Computed values

Q: What does r2SCAN+rVV10 give for the band of the C-H stretch of CH3 bonded to N (the lower in wavenumber of 2 such; 2 modes per cell) at the reacting site after the step Ge-H* + SiMe3(NMe2) → Ge-NMe2* + SiHMe3 on H-terminated Ge(100)-(2×1) (one H per dimer atom) (cell area 1.3 nm²) (remark: the product may have lower forms)?
A: The mean length of the stretching bonds is 1.104 Å and the Cartesian force constant between the bond's two atoms (along the bond) is 26.6 eV/Å².